DFT results

monoclinic HfO2 in P21/c, Re on Hf's site, net spin 2 μB at charge +1 and 3 μB at charge 0 / HISS (remark: a lower electronic state was found; such values missed their lab check) / reorganisation energy λ for q = +1, starting at the q = 0 equilibrium geometry 1.55 eV / dimensionless Huang–Rhys coupling constant S for the defect relaxing in charge state +1 from its charge 0 geometry 40 / 1D effective phonon energy ħΩ, charge +1, +1/0 CCD 35 meV / reorganisation energy λ for q = 0, starting at the q = +1 equilibrium geometry 1.81 eV / dimensionless Huang–Rhys coupling constant S for the defect relaxing in charge state 0 from its charge +1 geometry 64 / 1D effective phonon energy ħΩ, charge 0, +1/0 CCD 25 meV
alpha-quartz silicon(IV) oxide, interstitial lithium (Li_i), total magnetic moment 0 μB for q = +1 and 1 μB for q = 0 / HISS (remark: one charge is never the lowest (negative U); from an extrapolated curve; such values missed their lab check) / reorganisation energy λ for q = 0, starting at the q = +1 equilibrium geometry 3.04 eV / dimensionless Huang–Rhys coupling constant S for the defect relaxing in charge state 0 from its charge +1 geometry 74
elemental silicon-I, substitutional palladium dopant (Pd_Si), total magnetic moment 0 μB for q = 0 and 1 μB for q = -1 / DFT (r2SCAN) (remark: the spin is unsure; such values missed their lab check) / reorganisation energy λ for q = 0, starting at the q = -1 equilibrium geometry 0.14 eV / dimensionless Huang–Rhys coupling constant S for the defect relaxing in charge state 0 from its charge -1 geometry 9.4 / 1D effective phonon energy ħΩ, charge 0, 0/-1 CCD 14 meV / reorganisation energy λ for q = -1, starting at the q = 0 equilibrium geometry 0.10 eV / dimensionless Huang–Rhys coupling constant S for the defect relaxing in charge state -1 from its charge 0 geometry 8.7 / 1D effective phonon energy ħΩ, charge -1, 0/-1 CCD 12 meV
β-trisilicon tetranitride, interstitial carbon (C_i), net spin moment: 1 μB for charge -1, 0 μB for charge -2, metastable defect configuration for charge -1 / DFT (r2SCAN) (remark: such values missed their lab check) / reorganisation energy λ for q = -1, starting at the q = -2 equilibrium geometry 1.38 eV / dimensionless Huang–Rhys coupling constant S for the defect relaxing in charge state -1 from its charge -2 geometry 37 / 1D effective phonon energy ħΩ, charge -1, -1/-2 CCD 33 meV / reorganisation energy λ for q = -2, starting at the q = -1 equilibrium geometry 1.26 eV / dimensionless Huang–Rhys coupling constant S for the defect relaxing in charge state -2 from its charge -1 geometry 24 / 1D effective phonon energy ħΩ, charge -2, -1/-2 CCD 48 meV
4H-carborundum in P63mc, no. 186, carbon vacancy defect (Vac_C), at the k site of C, total magnetic moment 0 μ_B for q = +2 and 1 μ_B for q = +1 / HISS (remark: such values missed their lab check) / reorganisation energy λ for q = +2, starting at the q = +1 equilibrium geometry 0.70 eV / dimensionless Huang–Rhys coupling constant S for the defect relaxing in charge state +2 from its charge +1 geometry 15 / 1D effective phonon energy ħΩ, charge +2, +2/+1 CCD 43 meV / reorganisation energy λ for q = +1, starting at the q = +2 equilibrium geometry 0.57 eV / dimensionless Huang–Rhys coupling constant S for the defect relaxing in charge state +1 from its charge +2 geometry 13 / 1D effective phonon energy ħΩ, charge +1, +2/+1 CCD 41 meV
α-aluminum(III) oxide, iron on the aluminum site (Fe_Al), total magnetic moment 3 μB for q = +2 and 2 μB for q = +1 / DD-r2SCAN (remark: such values missed their lab check) / reorganisation energy λ for q = +2, starting at the q = +1 equilibrium geometry 0.83 eV / dimensionless Huang–Rhys coupling constant S for the defect relaxing in charge state +2 from its charge +1 geometry 9.8 / 1D effective phonon energy ħΩ, charge +2, +2/+1 CCD 71 meV / reorganisation energy λ for q = +1, starting at the q = +2 equilibrium geometry 0.88 eV / dimensionless Huang–Rhys coupling constant S for the defect relaxing in charge state +1 from its charge +2 geometry 10 / 1D effective phonon energy ħΩ, charge +1, +2/+1 CCD 75 meV